the reaction Ir(cod)(Cp)* → Ir(cod)* + (Cp)* on Ir(211), cod: 1,5-cyclooctadiene | rev-vdW-DF2 (remark: this method missed its lab check; the path may rise further; only an estimate, as no saddle converged) | forward activation barrier from the adsorbed reactant 0.57 eV | E_TS relative to the gas-phase reactant -1.62 eV
clean (001) surface of silicon with 2×1 periodicity, reaction SiH2I2(g) → SiH2I* + I* (dissociative adsorption; the two halves go to neighbouring atoms of two dimers in one row) at whichever two nearby dimer atoms give the lowest path (bare Si and bare Si), slab model with a 2.36 nm² lateral cell | transition-state theory on HSE06-D3(BJ)//r2SCAN+rVV10 (remark: r2SCAN+rVV10 missed its lab check on barriers; a lower path may exist; a state with two lone dangling bonds may have a lower, spin-polarized form) | log10 of the gas-surface reaction rate in s⁻¹ per free site at a reactant gas pressure of 1 Torr and 1000 °C 4.0 | log10 of the rate constant in s⁻¹ from the adsorbed state at 400 °C 11.3 | log10 of the rate constant in s⁻¹ from the adsorbed state at 600 °C 11.6 | log10 of the rate constant in s⁻¹ from the adsorbed state at 800 °C 11.7 | log10 of the rate constant in s⁻¹ from the adsorbed state at 1000 °C 11.9
β-Si3N4(0001) with 6.0 × 10¹⁴ cm⁻² OH and 6.0 × 10¹⁴ cm⁻² NH, reaction MoO2Br2 → MoO2Br2(HO)* (in which the surface's Si-O bond parts, with what it took from the surface in brackets), 1.50 nm² of surface per supercell | HSE06-D3(BJ)//r2SCAN+rVV10 (remark: not checked against measurements; the slab has a lower form) | reaction energy to the adsorbed products relative to the separated reactants (annealed surface) -0.64 eV
a-InGaZnO (In:Ga:Zn = 4:1:1), O atom (bonded to 3 In and 1 Ga; 3.58 Å from the defect) at an O vacancy (charge 0; the missing O was bonded to 4 In; nearest metals In at 1.6 Å, In at 2.0 Å, In at 2.2 Å, In at 2.6 Å and Ga at 3.7 Å) | r2SCAN meta-GGA (remark: such values missed their lab check; a learned potential made the glass; it may ionize in a larger cell) | ¹⁷O QCC (C_Q) 2.78 MHz | quadrupolar asymmetry 0.46
CH3CCH adsorbed on the Si-terminated (10-11) surface of hexagonal MoSi2 | rev-vdW-DF2 | ZPE change on adsorption 0.1 eV | q_ads (Bader) -1.53 e | adsorption-induced work function shift Δφ for a surface area of 1.07 nm² per adsorbate -0.39 eV | maximum harmonic vibrational wavenumber of the adsorbate 3004 cm⁻¹
interstitial C at the coincidence interface of B20 CoSi(001) with two sheets of graphene, most stable interstitial site, one solute atom per 0.77 nm², matched at 4:15 surface cells, rotated by 15°, graphene strained by 0.8% and -3% | r2SCAN+rVV10 (remark: not checked against measurements; an idealized interface, with no sites tried inside the graphene; may not be fully relaxed; the host has moments that may be an artifact; the interface was relaxed in a higher electronic state) | segregation energy relative to an interstitial site in bulk CoSi (negative = favourable) -2.62 eV
wurtzite GaN, Mn_Ga–Va_Ga complex, spin magnetic moments of 3 and 4 μB in charge states -2 and -3, respectively | DD-r2SCAN (remark: such barriers missed their lab check, and real ones can be far lower) | classical e⁻ capture barrier (CCD curve crossing, q_initial = -2) 0.10 eV | electron capture barrier from Marcus theory (initial charge state -2) 0.14 eV | activation barrier for capture of a hole at charge -3, Marcus model 1.29 eV
gaseous C2F5Cl, name: chloropentafluoroethane | ωB97M-V//ωB97X-D3(BJ) (remark: not checked against measurements) | adiabatic electron affinity EA_ad (pronounced bond stretching in the anion) 0.60 eV | E(neutral) − E(anion) at the optimised anion geometry (strongly stretched) 3.22 eV